PBEsol gives BaP<sub>2</sub>B<sub>2</sub>O<sub>7</sub> (R-3m, rhombohedral) a calculated band gap of 4.0 eV.
PBEsol gives Cs<sub>3</sub>RbTe<sub>2</sub> (P-4m2, tetragonal) (+1.5% biaxial strain in the (001) plane) a static permittivity of 6.
MEAM (force field) gives Pt<sub>7</sub>Ni (Fm-3m, cubic) (remark: without LO-TO splitting) a top optical phonon of 204 cm-1.
PBEsol predicts that LiVPd<sub>2</sub> (P4/mmm, tetragonal) has a lowest optical phonon at the zone centre (negative if imaginary) of 105.5 cm⁻¹.
vdW-DF3-opt2 gives VCu3 (P4/mmm) a volume of 12 Å³/atom.
HSE12s predicts that Sn<sub>3</sub>C (P-3m1, trigonal) has a density of states within about 0.2 eV of the Fermi level of 0.319 states/eV per atom.
r2SCAN predicts that Zr<sub>3</sub>Zn<sub>2</sub>In (P4/mmm, tetragonal) has a volume of 20 Å³/atom.
EAM (force field) predicts that Ta<sub>3</sub>WCo<sub>2</sub> (Fmm2, orthorhombic) has a lowest optical phonon at the zone centre (negative if imaginary) of 83.62 cm⁻¹.
r2SCAN gives CoCu<sub>2</sub>Al (Pmmm, orthorhombic) a density of states within about 0.2 eV of the Fermi level of 0.513 states/eV per atom, a mean Fermi velocity of 3.428 10⁵ m/s, a Drude plasma energy (mean over directions) of 4.442 eV and a resistivity times mean free path, ρλ (mean over directions) of 12.10 10⁻¹⁶ Ω m².
r2SCAN gives CaZn<sub>4</sub> (I4/mmm, tetragonal) an energy of formation of -0.2 eV/atom.
PET-OMAD-S (machine-learned potential) gives Ca<sub>2</sub>YSe<sub>3</sub> (C2/m, monoclinic) a volume of 24 Å³/atom.
HSE06 predicts that Sc<sub>3</sub>SiTe<sub>2</sub> (Immm, orthorhombic) has a bulk modulus of 72 GPa.
optB86b-vdW predicts that Mg4Au2In (R-3m) (remark: doubtful: it includes the strain energy of another functional's geometry) has an energy of formation of -0.4 eV/atom.
r2SCAN gives AgGeSb (P2<sub>1</sub>3, cubic) a lowest optical phonon at the zone centre (negative if imaginary) of 23.22 cm⁻¹.
LDA gives KNaAl2Po3Te (C2) a volume of 31 Å³/atom.
MACE-MPA-0 (machine-learned potential) predicts that GeSiC (P3m1, trigonal) (-3% uniaxial strain along [0001]) (remark: without LO-TO splitting) has a top optical phonon of 673 cm-1.
r2SCAN gives In<sub>2</sub>S (diindium sulfide) (Cmcm, orthorhombic) a density of states within about 0.2 eV of the Fermi level of 0.192 states/eV per atom.
LDA predicts that NbTaCo (Imma) (remark: doubtful: it includes the strain energy of another functional's geometry) has an energy of formation of -0.1 eV/atom.
PBEsol predicts that NaAg<sub>3</sub>TiS<sub>4</sub> (P-43m, cubic) (remark: doubtful: two programs disagree under PBEsol) has a volume of 23 Å³/atom.
PET-OMat-S (machine-learned potential) predicts that Ti<sub>4</sub>TaCo<sub>3</sub> (P4/mmm, tetragonal) has a bulk modulus of 155 GPa.
r2SCAN predicts that IrIn<sub>2</sub> (Fm-3m, cubic) has a density of states within about 0.2 eV of the Fermi level of 0.468 states/eV per atom, a mean Fermi velocity of 8.684 10⁵ m/s, a Drude plasma energy (mean over directions) of 6.966 eV and a resistivity times mean free path, ρλ (mean over directions) of 9.769 10⁻¹⁶ Ω m².
MS2 gives Be5Ti (P6/mmm) a calculated band gap of 0.0 eV.
PET-OMat-S (machine-learned potential) predicts that Zr<sub>2</sub>Ti<sub>2</sub>GeSi (P4mm, tetragonal) has a lowest optical phonon at the zone centre (negative if imaginary) of 123.4 cm⁻¹.
r2SCAN gives WV<sub>2</sub>SiC<sub>4</sub> (P3m1, trigonal) a density of 6.579 g/cm³, a mean distance to the nearest neighbour of 1.917 Å, a lattice constant a of 3.139 Å, a lattice constant c of 10.70 Å and a mean distance from the W site to its 4 nearest neighbours of 2.051 Å.
rVV10+SOC predicts that Ca<sub>2</sub>GaAl (R3m, rhombohedral) has a density of states within about 0.2 eV of the Fermi level of 0.635 states/eV per atom.
TASK gives NaRhS<sub>2</sub> (P-3m1, trigonal) (remark: doubtful) a mean electron mass of 0.49 m_e.
r2SCAN gives BeZn4S3Se2 (R3m) (remark: without LO-TO splitting) a top optical phonon of 595 cm-1.
PET-OMAD-S (machine-learned potential) predicts that LiIrTe<sub>2</sub> (P-3m1, trigonal) (+6.75% shear strain between [11-20] and [1-100]) has an energy relative to the unstrained cell of 12.53 meV/atom and a shear stress of 2.766 GPa.
r2SCAN gives Cs6Ag3AuI2 (I4mm) a density of 4.835 g/cm³, a mean distance to the nearest neighbour of 3.851 Å, a lattice constant a of 6.348 Å, a lattice constant c of 26.79 Å, a mean distance from Au to its 14 nearest neighbours of 4.097 Å and a mean distance from Ag to its 14 nearest neighbours of 4.120 Å.
WC gives Ti<sub>6</sub>Ga<sub>2</sub>BC (Fm-3m, cubic) a density of states within about 0.4 eV of the Fermi level of 0.632 states/eV per atom.
LDA predicts that HfTa<sub>2</sub>VC<sub>3</sub> (R3m, rhombohedral) (remark: doubtful: it includes the strain energy of another functional's geometry) has an energy of formation of -0.6 eV/atom.
PBEsol gives MgTiAu<sub>2</sub> (P6<sub>3</sub>/mmc, hexagonal) a volume of 18 Å³/atom.